Simulation summary

[DFT (PBEsol)] KCrS2O8 (space group P-3), Se substituting for S, 1 in 6: total spin moment per cell = 9 μ_B, largest single-site spin moment (m_max) = 2.479 μ_B
[DFT (PBEsol)] rhombohedral SrLa2ZrO6 (space group R3), Sr_La (q = 0) (site 1 of 2), 70-atom cell (remark: doubtful: the moment doesn't fit the electron count, so bands are partly filled on this k-mesh): total spin moment per cell = 0.843 μ_B, largest single-site spin moment (m_max) = 0.044 μ_B